{"formula": "OsBr₃Cl", "sg": "Cc, monoclinic", "xc": "r2SCAN+rVV10", "magnitude of ms(Os) with SOC [Bohr magnetons]": 0.93, "magnitude of ms(Cl) with SOC [Bohr magnetons]": 0.15}
{"formula": "ordered Hf₀.₅Zr₀.₅N", "sg": "R3̄m, rhombohedral", "xc": "DFT-r2SCAN", "principal component of the electric field gradient at the hafnium site [×10²¹ V/m²]": 1.94, "EFG asymmetry parameter η at the Hf site": 0.00, "Hf quadrupolar coupling constant CQ (absolute value) [MHz]": 158, "highest ν_NQR(Hf) [MHz]": 33.9, "principal component of the electric field gradient at the zirconium site [×10²¹ V/m²]": -1.04, "EFG asymmetry parameter η at the Zr site": 0.00}
{"formula": "YFe₆Al₆", "sg": "Immm, orthorhombic", "xc": "DFT-r2SCAN", "shortest Fe–Fe distance [Å]": 2.48, "shortest Fe–Al distance [Å]": 2.53, "shortest Y–Al distance [Å]": 2.91}
{"formula": "YFePd₆", "sg": "P4/mmm, tetragonal", "xc": "DFT-r2SCAN", "shear modulus G [GPa]": 55.8, "Young's modulus E [GPa]": 150, "ν": 0.34, "ρ_calc [g/cc]": 10.3, "modulus of hydrostatic compression [GPa]": 156, "elastic anisotropy index Aᵁ": 0.91}
{"formula": "Sc₂Cu₃Al₅", "sg": "Cmc2₁, orthorhombic", "xc": "DFT-r2SCAN", "density of states at the Fermi level [per eV per atom]": 0.37}
{"formula": "ScTa2B6", "sg": "P6/mmm", "xc": "DFT-r2SCAN", "reflectance at 450 nm [%]": 48, "reflectance at 550 nm [%]": 51, "reflectance at 633 nm [%]": 53, "reflectance at 650 nm [%]": 54}
{"formula": "VS₄At", "sg": "P1̄, triclinic", "xc": "r2SCAN+rVV10", "D(EF) with spin-orbit interaction [per eV per atom]": 0.18}
{"formula": "LiTlCo2F8", "sg": "Cmmm", "xc": "r2SCAN+U shifted to the HSE06 gap", "computed absorption threshold measured from the band-gap energy [eV]": 0.57, "direct-transition absorption onset at α = 10 × 10⁴ cm⁻¹ [eV]": 4.23, "α at 589 nm (direct transitions only) [per μm]": 0.00, "ideal PCE at 0.5 μm absorber thickness (direct transitions only) [%]": 7.6}